We ran RPA@PBEsol//r2SCAN+rVV10 on α-quartz SiO₂(0001) with 9.7 F per nm² and adsorbed SiCl₄ (coverage 0.70 per nm², intact) (remark: not checked against measurements) and found that its adsorption energy (negative if bound) is -0.19 eV.